Simulation summary

ordered BeSe0.5S0.5 (P-4m2), holes by r2SCAN with spin–orbit coupling → Seebeck coefficient at 600 K (doping 1e+18 per cm³) 608 μV/K, Seebeck coefficient at 600 K (doping 1e+19 per cm³) 412 μV/K, Seebeck coefficient at 600 K (doping 1e+20 per cm³) 233 μV/K, Seebeck coefficient at 600 K (doping 1e+21 per cm³) 99 μV/K
titanium dioxide-II, holes by r2SCAN with spin–orbit coupling → Seebeck coefficient at 600 K (doping 1e+18 per cm³) 773 μV/K, Seebeck coefficient at 600 K (doping 1e+19 per cm³) 575 μV/K, Seebeck coefficient at 600 K (doping 1e+20 per cm³) 379 μV/K, Seebeck coefficient at 600 K (doping 1e+21 per cm³) 201 μV/K